| formula | space group | system | method | remark | result |
|---|---|---|---|---|---|
| copper(I) oxide | Pn-3m | Cl substitutional on O neighboring a H interstitial, charge -2, C1 symmetry, local vibrational mode: the 3rd highest of 3 | DFT-r2SCAN | the structure may be metastable in r2SCAN | harmonic frequency 917 1/cm |
| amorphous InGaZnO4 slab bearing 6.9 OH per square nanometer of surface | - | band of the O-H stretch of weakly hydrogen-bonded OH bonded to Ga (one mode per cell) at the reacting site before the step O-SiH2(NHtBu)* + H2O → O-SiH2(OH)* + tBuNH2 (earlier: SiH2(NHtBu)2 binds at O-H and loses NHtBu as tBuNH2), in-plane cell area of 1.2 nm² | DFT-PBEsol | not checked against measurements; one small patch, and a learned potential made the glass; rough, from few k-points | in-plane IR intensity per cell (x + y) 160 km/mol |
| α-cristobalite SiO2(101) with 4.9 single silanols per nm² | - | band of the O-H stretch of hydrogen-bonded OH bonded to Si (the higher in wavenumber of 2 such; one mode per cell) at the reacting site after the step Ru(chd)(CO)3 → Ru(chd)(CO)2* + CO (chd = 1,3-cyclohexadiene), 1.6 nm² cell | rev-vdW-DF2 | such values missed their lab check in r2SCAN+rVV10; the product may have lower forms | harmonic vibrational frequency 3620 1/cm |
| hydroxylated monoclinic ZrO2 (-111) with a bridging OH density of 4.5 nm⁻² | - | reaction O-H* + HfCp(NMe2)3 → O-Hf(C5H5)(NMe2)2* + HNMe2 (first ligand exchange), in-plane supercell area of 1.33 nm² | r2SCAN+rVV10 | not checked against measurements; includes a rearrangement of the surface | binding energy of the reactant to the surface (negative if bound) -1.57 eV |